[r2SCAN ΔSCF on r2SCAN+rVV10 geometries] amorphous Al₂O₃ surface at a coverage of 7.2 F atoms per nm², surface Al atom (bonded to F and 4 O, and to N of the adsorbate; 1.7 Å below the adsorbate-free surface's top heavy atom) beside intact adsorbed NH3, adsorbed at a surface density of 0.90 × 10¹⁴ per cm² (remark: its lab check passed, but had no case like this; one small patch, and a learned potential made the glass; the surface is metastable, as it has a lower form; a bond of the surface opens): aluminum 2p3/2 core-electron binding energy shift (ΔCEBE) from the same level in the substrate = 0.55 eV, Al 2p3/2 initial-state shift vs. the substrate line = 0.36 eV, Al 2p3/2 XPS shift due to final-state effects, measured from the substrate's own peak = 0.19 eV